{"formula": "3C-silicon carbide", "sg": "F-43m", "case": "Cl substituting for C, defect charge +1, carrier-phonon scattering not included", "xc": "PBEsol (partly with r²SCAN force constants) + T-matrix and Boltzmann transport", "remark": "the same calculation in r2SCAN missed its lab check on dopants that give free carriers; the defect's scattering is probably a little low; may not be converged in the phonon mesh; from a small supercell, whose images affect the defect strongly", "threshold defect concentration (lowering the lattice thermal conductivity at 300 K by 10%) [cm⁻³]": 3.3e+18, "threshold defect concentration (lowering the lattice thermal conductivity at 300 K by 50%) [cm⁻³]": 7.3e+19}